Relaxed structures from a DFT study of a neutral C atom on Si's site in clean Si(001)-2×1, calculated in a cell of four dimers

They can include metastable forms, forms that only their symmetry keeps from distorting, and reference structures, such as a clean host or a free molecule. Many lattices were held, and may come from another functional. Learned potentials proposed many of the starting structures, and made any amorphous part.

A slab (1 C, 16 H and 111 Si atoms), relaxed in r2SCAN+rVV10 with the first 32 atoms held:
128
Lattice="10.8716 0 0 0 10.8716 0 0 0 32.5" pbc="T T F"
H 3.276 0.558 6
H 8.711 0.558 6
H 4.878 2.16 6
H 10.314 2.16 6
H 0.558 3.276 6
H 5.994 3.276 6
H 2.16 4.878 6
H 7.596 4.878 6
H 3.276 5.994 6
H 8.711 5.994 6
H 4.878 7.596 6
H 10.314 7.596 6
H 0.558 8.711 6
H 5.994 8.711 6
H 2.16 10.314 6
H 7.596 10.314 6
Si 4.077 1.359 6.968
Si 9.513 1.359 6.968
Si 1.359 4.077 6.968
Si 6.795 4.077 6.968
Si 4.077 6.795 6.968
Si 9.513 6.795 6.968
Si 1.359 9.513 6.968
Si 6.795 9.513 6.968
Si 0 0 8.327
Si 5.436 0 8.327
Si 2.718 2.718 8.327
Si 8.154 2.718 8.327
Si 0 5.436 8.327
Si 5.436 5.436 8.327
Si 2.718 8.154 8.327
Si 8.154 8.154 8.327
Si 1.359 1.358 9.679
Si 6.795 1.36 9.686
Si 4.077 4.077 9.686
Si 9.512 4.077 9.679
Si 1.359 6.795 9.685
Si 6.794 6.794 9.679
Si 4.077 9.513 9.678
Si 9.513 9.512 9.685
Si 2.719 0.001 11.033
Si 8.154 -0.001 11.043
Si 5.439 2.72 11.046
Si 10.87 2.717 11.031
Si 2.717 5.436 11.044
Si 8.152 5.434 11.033
Si 0.001 8.154 11.045
Si 5.435 8.153 11.031
Si 4.074 1.357 12.393
Si 9.518 1.363 12.394
Si 1.352 4.071 12.392
Si 6.802 4.081 12.403
Si 4.081 6.801 12.394
Si 9.506 6.789 12.392
Si 1.367 9.518 12.397
Si 6.79 9.506 12.392
Si 2.713 2.715 13.749
Si 10.856 5.423 13.747
Si 8.148 8.148 13.749
Si 5.427 10.861 13.748
Si 0.012 0.012 13.751
Si 8.163 2.717 13.759
Si 5.444 5.45 13.754
Si 2.724 8.158 13.755
Si 6.791 1.348 15.089
Si 1.368 1.363 15.131
Si 4.073 4.086 15.085
Si 9.516 4.069 15.139
Si 1.347 6.788 15.079
Si 6.799 6.801 15.134
Si 4.078 9.512 15.132
Si 9.515 9.517 15.079
Si 5.426 2.716 16.423
Si 2.704 5.44 16.434
Si 10.864 8.152 16.424
Si 8.159 10.865 16.438
Si 2.721 0 16.498
Si 0.02 2.719 16.508
Si 8.147 5.426 16.496
Si 5.445 8.165 16.503
Si 9.504 1.33 17.814
Si 4.103 1.386 17.826
Si 6.757 4.041 17.817
Si 4.043 6.784 17.805
Si 9.533 6.808 17.812
Si 1.332 9.484 17.809
Si 6.833 9.535 17.847
Si 1.401 4.097 17.852
Si 5.504 0.078 19.186
Si 2.768 2.733 19.22
Si 8.14 2.689 19.159
Si 5.345 5.376 19.151
Si 0.043 5.493 19.181
Si 8.173 8.134 19.196
Si 2.701 8.152 19.172
Si 10.828 10.81 19.174
Si 1.317 1.354 20.435
Si 9.464 4.141 20.418
Si 6.697 6.766 20.416
Si 4.078 9.589 20.413
Si 1.396 6.809 20.618
Si 9.511 9.463 20.622
Si 6.844 1.393 20.658
Si 4.109 4.054 20.692
Si 10.803 2.736 21.729
Si 5.372 8.175 21.737
Si 2.761 0.095 21.777
Si 7.975 5.371 21.793
Si 2.685 5.414 22.036
Si 0.038 8.145 22.011
Si 8.156 10.807 22.014
Si 5.695 2.908 22.107
C 6.99 4.138 22.979
Si 9.605 1.33 23.248
Si 9.503 6.628 23.213
Si 4.214 1.318 23.318
Si 1.146 4.055 23.266
Si 4.308 6.638 23.263
Si 6.643 9.462 23.276
Si 1.47 9.624 23.257
Si 8.622 3.432 23.703
Si 7.464 7.365 23.937
Si 2.086 2.039 23.983
Si 3.559 8.735 24.014
Si 6.127 5.43 24.316
Si 0.507 0.471 24.645
Si 10.221 4.886 24.643
Si 5.035 10.418 24.729

A slab (1 C, 16 H and 111 Si atoms), relaxed in r2SCAN+rVV10 with the first 32 atoms held:
128
Lattice="10.8716 0 0 0 10.8716 0 0 0 32.5" pbc="T T F"
H 3.276 0.558 6
H 8.711 0.558 6
H 4.878 2.16 6
H 10.314 2.16 6
H 0.558 3.276 6
H 5.994 3.276 6
H 2.16 4.878 6
H 7.596 4.878 6
H 3.276 5.994 6
H 8.711 5.994 6
H 4.878 7.596 6
H 10.314 7.596 6
H 0.558 8.711 6
H 5.994 8.711 6
H 2.16 10.314 6
H 7.596 10.314 6
Si 4.077 1.359 6.968
Si 9.513 1.359 6.968
Si 1.359 4.077 6.968
Si 6.795 4.077 6.968
Si 4.077 6.795 6.968
Si 9.513 6.795 6.968
Si 1.359 9.513 6.968
Si 6.795 9.513 6.968
Si 0 0 8.327
Si 5.436 0 8.327
Si 2.718 2.718 8.327
Si 8.154 2.718 8.327
Si 0 5.436 8.327
Si 5.436 5.436 8.327
Si 2.718 8.154 8.327
Si 8.154 8.154 8.327
Si 1.36 1.359 9.679
Si 6.795 1.36 9.686
Si 4.077 4.077 9.685
Si 9.512 4.076 9.679
Si 1.358 6.796 9.686
Si 6.795 6.794 9.679
Si 4.076 9.512 9.679
Si 9.512 9.513 9.685
Si 2.718 0 11.033
Si 8.154 0 11.044
Si -0.001 2.716 11.031
Si 5.437 2.721 11.046
Si 2.717 5.436 11.044
Si 8.152 5.433 11.033
Si 0 8.155 11.045
Si 5.435 8.151 11.031
Si 4.073 1.356 12.394
Si 9.518 1.363 12.395
Si 1.353 4.071 12.392
Si 6.799 4.083 12.402
Si 4.081 6.799 12.395
Si 9.506 6.788 12.392
Si 1.364 9.519 12.397
Si 6.789 9.505 12.391
Si 2.707 2.708 13.749
Si 10.864 5.429 13.749
Si 8.141 8.138 13.748
Si 5.432 10.865 13.747
Si 0.005 0.006 13.756
Si 8.166 2.725 13.754
Si 5.436 5.444 13.76
Si 2.729 8.164 13.752
Si 1.359 1.36 15.134
Si 6.802 1.353 15.085
Si 4.067 4.072 15.089
Si 9.517 4.08 15.133
Si 1.362 6.795 15.079
Si 6.787 6.799 15.139
Si 4.081 9.52 15.13
Si 9.507 9.501 15.079
Si 5.434 2.708 16.423
Si 2.711 5.439 16.437
Si 10.87 8.146 16.424
Si 8.157 10.857 16.433
Si 2.72 0.002 16.499
Si 0.009 2.725 16.503
Si 8.144 5.429 16.496
Si 5.437 8.173 16.508
Si 9.501 1.322 17.804
Si 4.105 1.385 17.825
Si 6.761 4.037 17.816
Si 1.382 4.112 17.845
Si 4.048 6.785 17.813
Si 9.528 6.815 17.811
Si 1.333 9.484 17.809
Si 6.816 9.553 17.852
Si 5.453 0.049 19.22
Si 8.095 2.625 19.151
Si 2.795 2.784 19.185
Si 5.406 5.419 19.156
Si 10.854 5.454 19.194
Si 2.658 8.108 19.174
Si 8.211 8.195 19.18
Si 10.869 10.853 19.17
Si 1.426 1.365 20.411
Si 9.48 3.985 20.414
Si 6.85 6.751 20.414
Si 4.065 9.479 20.436
Si 1.311 6.791 20.622
Si 9.528 9.547 20.618
Si 6.776 1.387 20.693
Si 4.113 4.122 20.656
Si 0.015 2.659 21.735
Si 5.448 8.092 21.725
Si 2.806 0.052 21.776
Si 8.081 5.263 21.785
Si 2.655 5.434 22.013
Si 10.866 8.189 22.011
Si 8.136 10.835 22.038
Si 5.628 2.972 22.106
C 6.86 4.265 22.979
Si 9.35 6.773 23.204
Si 4.053 6.884 23.243
Si 4.037 1.493 23.316
Si 9.366 1.583 23.263
Si 1.319 3.913 23.278
Si 6.78 9.291 23.265
Si 1.478 9.618 23.259
Si 6.155 5.896 23.702
Si 10.093 4.734 23.932
Si 0.594 0.837 24.022
Si 4.766 10.235 23.98
Si 8.156 3.404 24.314
Si 7.611 7.491 24.636
Si 3.2 8.657 24.64
Si 2.276 2.316 24.742

A slab (1 C, 16 H and 111 Si atoms), relaxed in r2SCAN+rVV10 with the first 32 atoms held:
128
Lattice="10.8716 0 0 0 10.8716 0 0 0 32.5" pbc="T T F"
H 3.276 0.558 6
H 8.711 0.558 6
H 4.878 2.16 6
H 10.314 2.16 6
H 0.558 3.276 6
H 5.994 3.276 6
H 2.16 4.878 6
H 7.596 4.878 6
H 3.276 5.994 6
H 8.711 5.994 6
H 4.878 7.596 6
H 10.314 7.596 6
H 0.558 8.711 6
H 5.994 8.711 6
H 2.16 10.314 6
H 7.596 10.314 6
Si 4.077 1.359 6.968
Si 9.513 1.359 6.968
Si 1.359 4.077 6.968
Si 6.795 4.077 6.968
Si 4.077 6.795 6.968
Si 9.513 6.795 6.968
Si 1.359 9.513 6.968
Si 6.795 9.513 6.968
Si 0 0 8.327
Si 5.436 0 8.327
Si 2.718 2.718 8.327
Si 8.154 2.718 8.327
Si 0 5.436 8.327
Si 5.436 5.436 8.327
Si 2.718 8.154 8.327
Si 8.154 8.154 8.327
Si 1.36 1.358 9.679
Si 6.795 1.36 9.686
Si 4.077 4.077 9.686
Si 9.512 4.076 9.679
Si 1.359 6.796 9.686
Si 6.795 6.794 9.679
Si 4.076 9.512 9.679
Si 9.513 9.513 9.685
Si 2.719 0 11.034
Si 8.154 0 11.044
Si -0.001 2.716 11.031
Si 5.438 2.721 11.047
Si 2.717 5.436 11.044
Si 8.152 5.434 11.033
Si 0.001 8.155 11.046
Si 5.435 8.152 11.031
Si 4.074 1.355 12.394
Si 9.518 1.363 12.396
Si 1.352 4.07 12.392
Si 6.801 4.083 12.403
Si 4.081 6.799 12.395
Si 9.505 6.789 12.392
Si 1.365 9.518 12.399
Si 6.79 9.506 12.391
Si 2.709 2.709 13.749
Si 10.86 5.426 13.747
Si 8.142 8.143 13.749
Si 5.432 10.865 13.749
Si 0.007 0.008 13.756
Si 8.166 2.723 13.758
Si 5.439 5.446 13.759
Si 2.729 8.162 13.754
Si 1.363 1.36 15.134
Si 6.799 1.354 15.089
Si 4.07 4.074 15.088
Si 9.519 4.074 15.138
Si 1.356 6.792 15.076
Si 6.791 6.8 15.138
Si 4.083 9.518 15.132
Si 9.507 9.508 15.081
Si 5.43 2.709 16.429
Si 2.707 5.437 16.431
Si 10.868 8.149 16.42
Si 8.158 10.864 16.44
Si 2.722 0.001 16.5
Si 0.017 2.723 16.509
Si 8.146 5.428 16.495
Si 5.441 8.171 16.51
Si 9.508 1.325 17.814
Si 4.102 1.383 17.834
Si 6.757 4.043 17.818
Si 4.037 6.785 17.803
Si 9.535 6.81 17.805
Si 1.333 9.482 17.806
Si 1.397 4.104 17.852
Si 6.823 9.55 17.857
Si 5.371 5.407 19.147
Si 5.457 0.05 19.222
Si 8.11 2.65 19.152
Si 2.79 2.764 19.214
Si 0.012 5.47 19.182
Si 2.662 8.113 19.172
Si 8.213 8.177 19.178
Si 10.868 10.838 19.176
Si 1.401 1.35 20.445
Si 9.487 4.04 20.406
Si 6.764 6.793 20.388
Si 4.044 9.504 20.438
Si 1.338 6.79 20.631
Si 9.549 9.506 20.619
Si 6.8 1.391 20.677
Si 4.112 4.111 20.683
Si 0.006 2.71 21.732
Si 8.117 5.421 21.715
Si 5.402 8.118 21.729
Si 2.791 0.054 21.81
Si 2.651 5.416 22.043
Si 0.021 8.166 22.038
Si 8.138 10.804 21.996
Si 5.669 2.963 22.101
C 6.942 4.263 22.958
Si 9.492 1.431 23.216
Si 9.396 6.732 23.21
Si 6.767 9.305 23.244
Si 4.075 1.481 23.324
Si 1.198 3.982 23.298
Si 4.098 6.84 23.256
Si 1.557 9.514 23.321
Si 8.624 3.605 23.631
Si 6.236 5.915 23.669
Si 0.744 0.729 24.024
Si 4.764 10.214 23.995
Si 10.259 4.967 24.494
Si 2.271 2.336 24.64
Si 7.646 7.531 24.581
Si 3.261 8.572 24.721
